Calculated properties

| Crystal | Case | Functional | Remark | Result |
|---|---|---|---|---|
| OH-terminated amorphous HfO2 (6.7 OH nm⁻²) | inhibitor layer of (dimethylamino)dimethyl(octyl)silane (bound by SiMe2(nOct)(NMe2) + H* → SiC10H23* + C2H7N), slab cell with a surface area of 1.19 nm² | rev-vdW-DF2//r2SCAN+rVV10 | r2SCAN+rVV10 missed its lab check on layers' densities and losses; one patch of a glass that a learned potential made; sensitive to the site; this layer may not form | θ_sat, until sites run out or further molecules gain over 1.0 eV less than the first 3.3 molecules per nm² |
| TiN(100) (clean surface) | reaction [C6H5N]H* + TiBr4 → [C6H5N]TiBr3* + HBr at a full inhibitor layer of aniline (bound by aniline → C6H6N* + ½ H2; 4.5 per nm²), less one molecule per cell,, A = 1.78 nm², P = 10 Pa | transition-state theory on r2SCAN+rVV10 | not checked against measurements; from a constrained structure, not a true saddle; the top may be a constrained point on the way into the layer; with estimated vibrations | Arrhenius activation energy of the reaction from the adsorbed state at 400 °C 0.56 eV; log₁₀ of the Arrhenius prefactor for the surface reaction starting from the adsorbed state, in s⁻¹, at 400 °C 12.2; log10 of the forward rate constant from the adsorbed state (s⁻¹) at 400 °C 8.0; log10 of the reaction probability per surface collision at 400 °C -4.9 |